DFT results

Q: What does rev-vdW-DF2 give for MoO2(C2H4)Cl adsorbed on Mo(110) (remark: this method missed its lab check)?
A: The energy of formation from Mo(s), CH₄(g), HCl(g), H₂O(g) and H₂(g) is -2.97 eV.

Task: estimate the HSE06 (relaxed in HSE06) result for Cl interstitial defect in amorphous Ga₂O₃ (at a site where it rests at charge -1 as a chloride ion, with Cl bonded to Ga at 2.30 Å, Fermi level at the conduction band minimum, against ½Cl2) (remark: a learned potential made the glass; not checked against measurements; one site in one model).
Answer: formation energy at charge -1 -1.06 eV

Task: estimate the rev-vdW-DF2 result for CHCHCHC adsorbed on Ru(0001) precovered with 3.9 N per nm² (1.02 nm² cell) (remark: this method missed its lab check on clean surfaces; the layer rearranges into a higher form than its reference, and a lower one may exist; the search may have missed a lower arrangement of the layer).
Answer: formation energy relative to CH₄(g) and H₂(g) 3.89 eV and E_ads − E_ads(clean surface), positive if weaker 0.88 eV

Task: estimate the rev-vdW-DF2 result for the CHCCHC adsorbate on Cu(111) (remark: this method missed its lab check).
Answer: formation energy relative to CH₄(g) and H₂(g) 7.48 eV

Task: estimate the HISS result for fluorine interstitial in low-density a-InGaZnO₄ with a density of 4.75 g cm⁻³ (site where it relaxes to a fluoride ion in the -1 charge state, F coordinated to Ga (2.06 Å) and In (2.18 Å), Fermi level at the CBM, relative to ½F₂) (remark: a learned potential made the glass; not checked against measurements; one site in one model).
Answer: formation energy at charge -1 -3.84 eV

Q: What does r2SCAN+rVV10//rev-vdW-DF2 give for iPr-amd adsorbed on Ni/Si-terminated NiSi(111) (iPr-amd: N,N'-diisopropylacetamidinate) (remark: the same calculation in rev-vdW-DF2 missed its lab check)?
A: The formation energy relative to CH₄(g), NH₃(g) and H₂(g) is 5.24 eV.

Q: What does optB88-vdW//rev-vdW-DF2 give for atomic C adsorbed on Si-terminated PtSi(011) (axes b < a < c) (remark: the same calculation in rev-vdW-DF2 missed its lab check)?
A: The formation energy relative to CH₄(g) and H₂(g) is 3.41 eV.

Q: What does DD-PBE0 give for one N atom replacing one O atom in amorphous In-Ga-Zn oxide (In:Ga:Zn atomic ratio 4:2:3) (O site originally coordinated by three In at 2.07, 2.10 and 2.17 Å, Fermi level at the CBM, relative to ½N₂ and ½O₂) (remark: a learned potential made the glass; not checked against measurements, and a related check on crystals missed; a single hole may be bound too weakly; one site in one model)?
A: The formation energy at charge 0 is 4.68 eV.

Task: estimate the HISS result for V_O in a-In-Ga-O (In:Ga = 3:1) (averaged over sites, EF = CBM, ½O₂ reference) (remark: a learned potential made the glass; not checked against measurements; some of its traps are shallow in r2SCAN, and may ionise in a larger cell).
Answer: formation energy at charge 0 3.99 eV

Task: estimate the r2SCAN+rVV10//rev-vdW-DF2 result for CH₃C(CH₂)(CH₃)N* on tetragonal MoSi₂(110) (Mo/Si termination) (remark: the same calculation in rev-vdW-DF2 missed its lab check).
Answer: formation energy relative to CH₄(g), NH₃(g) and H₂(g) 2.34 eV

Task: estimate the HISS result for interstitial Cl in amorphous In2O3 (at a site where it rests at charge -1 as a chloride ion, with Cl bonded to In at 2.52 Å, In at 2.68 Å, In at 2.81 Å, Fermi level at the conduction band minimum, against ½Cl2) (remark: a learned potential made the glass; not checked against measurements; one site in one model; includes a lasting rearrangement of the glass).
Answer: formation energy at charge -1 -0.42 eV

Task: estimate the DFT-HSE06 result for interstitial chlorine in amorphous indium gallium zinc oxide (In:Ga:Zn = 1:4:1) (at a site where it rests at charge -1 as a chloride ion, with Cl bonded to Ga at 2.29 Å, Fermi level at the conduction band minimum, against ½Cl2) (remark: a learned potential made the glass; not checked against measurements; one site in one model).
Answer: formation energy at charge -1 -0.68 eV